{"compound": "trigonal ordered Sc₀.₅Al₀.₅N", "space_group": "No. 156", "system": "-3% equibiaxial strain in (0001)", "method": "PET-OMAD-S (machine-learned potential)", "average volume per atom [Å3/atom]": 11.9}
{"compound": "orthorhombic lead hafnium zirconium oxide (Pb₃HfZr₂O₉)", "space_group": "No. 65", "method": "PBEsol", "remark": "doubtful", "directionally averaged hole effective mass (harmonic mean) [m0]": 0.476}
{"compound": "RuNiAl2", "space_group": "P4/mmm", "method": "LAK", "average volume per atom [Å3/atom]": 12.9}
{"compound": "orthorhombic Ag₂CuSn intermetallic", "space_group": "No. 31", "method": "MACE-MPA-0 (machine-learned potential)", "average volume per atom [Å3/atom]": 17.8}
{"compound": "cubic MgTiAgTl intermetallic", "space_group": "No. 216", "system": "lattice parameters set to MgHfAgTl values", "method": "PBEsol", "lowest optical phonon frequency at Γ (imaginary shown as negative) [cm-1]": 85.32}
{"compound": "hexagonal zirconium silver boride (ZrAg₃B₂)", "space_group": "No. 191", "system": "lattice parameters set to ZrCo₃B₂ values", "method": "PBE", "density of states within about 0.2 eV of the Fermi energy [states/eV per atom]": 0.315}
{"compound": "monoclinic NaHS", "space_group": "No. 11", "system": "sheared by +3.6% between the [001] and [010] axes", "method": "PBEsol", "lowest optical phonon frequency at Γ (imaginary shown as negative) [cm-1]": 76.28}
{"compound": "TaMoCo2", "space_group": "Cmmm", "system": "+3.6% shear strain between [001] and [100]", "method": "revTPSS", "remark": "doubtful: the k-mesh, or the interpolation on it, may be too coarse", "density of states within about 0.2 eV of the Fermi energy [states/eV per atom]": 0.902, "Fermi-surface average of vF [10⁵ m/s]": 4.051}